Crystal & Space group & Theory & Remark & Result \\
\hline
Ge1 Ni1 Pt1 Si1 & P2_1/m, monoclinic & MACE-MPA-0 (machine-learned potential) & - & modulus of rigidity (Hill average) 56.85 GPa; Young's modulus (Voigt–Reuss–Hill average) 150.9 GPa; Poisson's ratio (Hill) 0.328; polycrystalline longitudinal elastic wave velocity vl 4.683 km s⁻¹; transverse acoustic velocity vT in polycrystalline form 2.371 km s⁻¹; Debye temperature ΘD from the average sound velocity 324.1 K \\
C3 Ge5 & P-43m, cubic & r2SCAN meta-GGA & - & modulus of rigidity (Hill average) 108.1 GPa; Young's modulus (Voigt–Reuss–Hill average) 256.9 GPa; maximum zone-centre vibrational frequency of the computational cell 613.0 cm-1; ΔE_mix vs. Fd-3m C and Fd-3m Ge 571.8 meV atom⁻¹; Poisson's ratio (Hill) 0.189; HV (empirical estimate) 16.32 GPa \\
Ge1 Si7 & P-43m, cubic & WC & - & modulus of rigidity (Hill average) 58.83 GPa; Young's modulus (Voigt–Reuss–Hill average) 144.3 GPa; ΔE_mix vs. Fd-3m Si and Fd-3m Ge 5.748 meV atom⁻¹; Poisson's ratio (Hill) 0.227; HV (empirical estimate) 8.883 GPa; polycrystalline longitudinal elastic wave velocity vl 7.853 km s⁻¹ \\
O4 Si1 Sn1 & Cmmm, orthorhombic & DFT-LDA & - & modulus of rigidity (Hill average) 133.8 GPa; Young's modulus (Voigt–Reuss–Hill average) 342.2 GPa \\
zirconium tin sulfide ZrSnS4 & P2/m, monoclinic & PET-OMat-S+D3(BJ) (machine-learned potential) & - & modulus of rigidity (Hill average) 23.05 GPa; Young's modulus (Voigt–Reuss–Hill average) 58.04 GPa; Poisson's ratio (Hill) 0.259 \\
AgCu2Sn & Pmm2 & PET-OMat-S (machine-learned potential) & - & modulus of rigidity (Hill average) 24.73 GPa; Young's modulus (Voigt–Reuss–Hill average) 67.99 GPa \\
Ca3Ag3As2P & P-62m & SevenNet-0 (machine-learned potential) & - & modulus of rigidity (Hill average) 22.02 GPa; Young's modulus (Voigt–Reuss–Hill average) 58.58 GPa; elastic modulus C11 82.84 GPa; elastic modulus C12 41.04 GPa; elastic modulus C13 43.45 GPa; elastic modulus C33 97.95 GPa \\
gallium vanadium selenide GaVSe4 & I-4, tetragonal & DFT (PBEsol) & doubtful & modulus of rigidity (Hill average) 12.95 GPa; Young's modulus (Voigt–Reuss–Hill average) 32.12 GPa; elastic modulus C11 32.67 GPa; elastic modulus C12 7.82 GPa; elastic modulus C13 16.90 GPa; elastic modulus C33 43.94 GPa \\
magnesium cadmium mercury sulfide Mg2Cd2HgS5 & R3m, rhombohedral & PET-MAD-S 1.6 (machine-learned potential) & - & modulus of rigidity (Hill average) 16.50 GPa; Young's modulus (Voigt–Reuss–Hill average) 45.21 GPa; elastic modulus C11 84.94 GPa; elastic modulus C12 46.65 GPa; elastic modulus C13 41.27 GPa; elastic modulus C33 94.26 GPa \\
B3 aluminum phosphide & - & WC & - & modulus of rigidity (Hill average) 45.49 GPa; Young's modulus (Voigt–Reuss–Hill average) 115.6 GPa; elastic modulus C11 125.2 GPa; elastic modulus C12 63.56 GPa; elastic modulus C44 59.05 GPa; Poisson's ratio (Hill) 0.271 \\
indium gallium aluminum arsenide InGaAlAs3 & P3m1, trigonal & GFN1-xTB (tight binding) & - & modulus of rigidity (Hill average) 17.54 GPa; Young's modulus (Voigt–Reuss–Hill average) 47.98 GPa; elastic modulus C11 92.26 GPa; elastic modulus C12 45.78 GPa; elastic modulus C13 42.61 GPa; elastic modulus C33 96.86 GPa \\
magnesium zinc aluminum oxide MgZnAl4O8 & F-43m, cubic & DFT (PBE) & - & modulus of rigidity (Hill average) 99.67 GPa; Young's modulus (Voigt–Reuss–Hill average) 253.6 GPa; maximum zone-centre vibrational frequency of the computational cell 737.4 cm-1; ΔH_mix relative to ZnAl2O4 (Fd-3m) and MgAl2O4 (Fd-3m) -1.635 meV atom⁻¹; Poisson's ratio (Hill) 0.272; polycrystalline longitudinal elastic wave velocity vl 8.963 km s⁻¹ \\
intermetallic CoPd2Ni & Pmmm, orthorhombic & EAM (force field) & - & modulus of rigidity (Hill average) 56.32 GPa; Young's modulus (Voigt–Reuss–Hill average) 152.5 GPa; Poisson's ratio (Hill) 0.354; polycrystalline longitudinal elastic wave velocity vl 4.884 km s⁻¹; transverse acoustic velocity vT in polycrystalline form 2.324 km s⁻¹; Debye temperature ΘD from the average sound velocity 329.7 K \\
HfTiSn2O8 & Imm2 & MACE-MPA-0+D3(BJ) (machine-learned potential) & - & modulus of rigidity (Hill average) 89.84 GPa; Young's modulus (Voigt–Reuss–Hill average) 233.8 GPa; maximum zone-centre vibrational frequency of the computational cell 762.4 cm-1; ΔH_mix relative to HfTi3O8 (Immm) and HfSn3O8 (Immm) 22.38 meV atom⁻¹; Poisson's ratio (Hill) 0.301; polycrystalline longitudinal elastic wave velocity vl 6.796 km s⁻¹ \\
Al1 As3 Ga3 Sb1 & R3m, rhombohedral & GFN1-xTB (tight binding) & - & modulus of rigidity (Hill average) 23.47 GPa; Young's modulus (Voigt–Reuss–Hill average) 62.06 GPa; maximum zone-centre vibrational frequency of the computational cell 320.0 cm-1; ΔH_mix relative to Al4SbAs3 (P-43m) and Ga4SbAs3 (P-43m) -22.94 meV atom⁻¹; Poisson's ratio (Hill) 0.322; HV (empirical estimate) 3.544 GPa \\
Sn3SiO8 & C2 & MACE-MPA-0 (machine-learned potential) & - & modulus of rigidity (Hill average) 42.90 GPa; Young's modulus (Voigt–Reuss–Hill average) 112.5 GPa; maximum zone-centre vibrational frequency of the computational cell 848.2 cm-1; Poisson's ratio (Hill) 0.311; polycrystalline longitudinal elastic wave velocity vl 5.443 km s⁻¹; transverse acoustic velocity vT in polycrystalline form 2.849 km s⁻¹ \\